First-principles data

Crystal; Space group; Functional; Result
MoCuAl₂; P4/mmm, no. 123; HISS; "c13 105.9 GPa; c33 278.0 GPa; c44 109.2 GPa; largest single-site spin moment (m_max) 0.696 Bohr magnetons; Poisson's ratio (Voigt–Reuss–Hill average) 0.236; polycrystalline longitudinal elastic wave velocity v_l 6.863 km s⁻¹"
MgAgVO₄; I4̄, no. 82; DFT (PBEsol); "c13 40.39 GPa; c33 65.18 GPa; c44 17.55 GPa; Poisson's ratio (Voigt–Reuss–Hill average) 0.356; polycrystalline longitudinal elastic wave velocity v_l 4.447 km s⁻¹; polycrystalline shear wave velocity 2.103 km s⁻¹"